Computed values

According to MS1, a neutral Cl vacancy in KLiCu2Cl4 in I222 (32-atom cell, from the pure elements) (remark: doubtful: it includes the strain energy of another functional's geometry) has a defect formation energy of 3.99 eV. At the BEEF-vdW level, a neutral Zr-on-Au antisite (site 1 of 2) in Zr3Ti3Au2 in Pmm2 (32-atom cell, from the pure elements) (remark: doubtful: it includes the strain energy of another functional's geometry) shows a defect formation energy of 2.06 eV. According to MACE-MPA-0 (machine-learned potential), a neutral As-on-Al antisite (site 4 of 6) in In2Al6P5As3 in P3m1 (64-atom cell, from the pure elements) has a defect formation energy of 1.89 eV. According to r2SCAN meta-GGA, a neutral Pb-on-Ba antisite defect (site 1 of 2) in Ba3Ti2PbO9 in Amm2, #38 (30-atom supercell, elemental reference states) has a defect formation energy of 4.42 eV.